Computed values

C adatom on bare GaN(101̄0) / transition-state theory on rev-vdW-DF2 with r2SCAN+rVV10's prefactor (remark: the same calculation in r2SCAN+rVV10 missed its lab check on barriers; the adatom is metastable, as it's lower once it enters or rearranges the surface) / hopping rate per path in the second easiest direction at 25 °C: 7.4e-40 s⁻¹ / hopping rate per path in the second easiest direction at 100 °C: 2e-29 s⁻¹ / hopping rate per path in the second easiest direction at 250 °C: 1.6e-17 s⁻¹ / hopping rate per path in the second easiest direction at 400 °C: 6.5e-11 s⁻¹
Co adatom on bare AlN(101̄0) / transition-state theory on PBEsol with r2SCAN+rVV10's prefactor (remark: the same calculation in r2SCAN+rVV10 missed its lab check on barriers; assumes that the spin changes freely along the path; functionals disagree on its spin) / hopping rate per path in the second easiest direction at 25 °C: 2.2e-17 s⁻¹ / hopping rate per path in the second easiest direction at 100 °C: 1.7e-11 s⁻¹ / hopping rate per path in the second easiest direction at 250 °C: 9.3e-05 s⁻¹ / hopping rate per path in the second easiest direction at 400 °C: 0.50 s⁻¹